Simulation summary

CdI2-type hafnium(IV) sulfide, +1% [1-100] uniaxial strain | r2SCAN+D3(BJ)-ATM | static dielectric constant 25.4; vs experiment: unstrained HfS2 (P-3m1): static permittivity 23.1 (in the basal plane, infrared reflectivity)
Al3As2Sb (I-4m2, No. 119) | PBE (remark: doubtful) | static dielectric constant 12.6
rock-salt caesium chloride (Fm-3m, No. 225), +1% [111] uniaxial strain | PBEsol | static dielectric constant 6.1; vs experiment: unstrained CsCl (phase not stated): static permittivity 7.2 (single crystal, low frequency)
Ruddlesden-Popper Ba2ZrO4 (I4/mmm) | PBE | static dielectric constant 40.0
beta-trisilicon tetranitride, 6 GPa | PBEsol | static dielectric constant 8.1; vs experiment: Si3N4 (β, P63/m) at ambient pressure: static permittivity 7.9 (ceramic, 298 K)
TiGeO4 (Cmmm, No. 65), 5 GPa | PBEsol (remark: doubtful) | static dielectric constant 48.6
vacancy-ordered double perovskite cesium chlorostannate (Fm-3m, No. 225) | PBEsol | static dielectric constant 6.1
MgO (F-43m) | PBE | static dielectric constant 6.1; vs experiment: MgO (Fm-3m): static permittivity 9.65